crystal, case, method, result
polar orthorhombic (Pca21) ZrO2 with Y on 6.25% of the cation sites and Ta on 6.25% of the cation sites, "clamped to the polar phase's (001) plane at 0% biaxial strain, in its own lowest orientation, one quasi-random Zr28Y2Ta2O64 cell", r²SCAN+rVV10, mean Bader charge of Y 2.25 e; mean Bader charge of Zr 2.69 e; mean Bader charge of Ta 3.04 e; mean Bader charge of O -1.34 e
polar orthorhombic (Pca21) Hf0.5Zr0.5O2 with Y on 6.25% of the cation sites and compensating vacancies on 1.56% of the O sites, "(111) film at +2% biaxial strain, one quasi-random Hf15Zr15Y2O63 cell", r²SCAN+rVV10, mean Bader charge of Y 2.25 e; mean Bader charge of Hf 2.73 e; mean Bader charge of Zr 2.69 e; mean Bader charge of O -1.36 e
"P21/c ZrO₂ with 12.5% of the cations replaced by Y, charge-balanced by O vacancies at 3.12% site concentration", "clamped to the polar phase's (111) plane at +2% biaxial strain, in its own lowest orientation, one quasi-random Zr28Y4O62 cell", r²SCAN+rVV10, mean Bader charge of Y 2.24 e; mean Bader charge of Zr 2.67 e; mean Bader charge of O -1.35 e
"monoclinic ZrO₂ (P21/c) alloyed with Y and V at 9.38% and 9.38% of the metal sites, respectively", "stress-free, one quasi-random Zr26Y3V3O64 cell", r²SCAN+rVV10, mean Bader charge of Y 2.23 e; mean Bader charge of Zr 2.68 e; mean Bader charge of V 2.36 e; mean Bader charge of O -1.30 e
tetragonal (P42/nmc) Hf0.5Zr0.5O2 with Y on 6.25% of the cation sites and Ta on 6.25% of the cation sites, "clamped to the polar phase's (001) plane at -2% biaxial strain, in its own lowest orientation, one quasi-random Hf14Zr14Y2Ta2O64 cell", r²SCAN+rVV10, mean Bader charge of Y 2.26 e; mean Bader charge of Hf 2.73 e; mean Bader charge of Zr 2.70 e; mean Bader charge of Ta 3.00 e; mean Bader charge of O -1.35 e
antipolar o-ZrO₂ (Pbca) with 6.25% Y cation substitution compensated by 1.56% vacancies on the O sublattice, "clamped to the polar phase's (111) plane at +1% biaxial strain, in its own lowest orientation, one quasi-random Zr30Y2O63 cell", r²SCAN+rVV10, mean Bader charge of Y 2.24 e; mean Bader charge of Zr 2.69 e; mean Bader charge of O -1.35 e
Hf₀.₅Zr₀.₅O₂ in the tetragonal P42/nmc phase with 12.5% yttrium and 12.5% tantalum substitution on the cation sublattice, "stress-free, one quasi-random Hf12Zr12Y4Ta4O64 cell", r²SCAN+rVV10, mean Bader charge of Y 2.27 e; mean Bader charge of Hf 2.74 e; mean Bader charge of Zr 2.70 e; mean Bader charge of Ta 3.00 e; mean Bader charge of O -1.35 e
"antipolar HfO₂ (orthorhombic, Pbca, No. 61) with site occupancies of 3.12% Y (cation) and 1.56% F (anion)", "stress-free, one quasi-random Hf31YO63F cell", r²SCAN+rVV10, mean Bader charge of Y 2.26 e; mean Bader charge of Hf 2.73 e; mean Bader charge of O -1.37 e; mean Bader charge of F -0.82 e
tetragonal (P42/nmc) HfO2 with Y on 6.25% of the cation sites and compensating vacancies on 1.56% of the O sites, "clamped to the polar phase's (001) plane at -2% biaxial strain, in its own lowest orientation, one quasi-random Hf30Y2O63 cell", r²SCAN+rVV10, mean Bader charge of Y 2.26 e; mean Bader charge of Hf 2.73 e; mean Bader charge of O -1.37 e
"antipolar orthorhombic (Pbca) HfO2 with Y on 12.5% of the cation sites and compensating vacancies on 3.12% of the O sites, with the dopants filling adjacent cation planes in turn, normal to the polar phase's a axis", "stress-free, Hf28Y4O62 cell", r²SCAN+rVV10, mean Bader charge of Y 2.24 e; mean Bader charge of Hf 2.72 e; mean Bader charge of O -1.37 e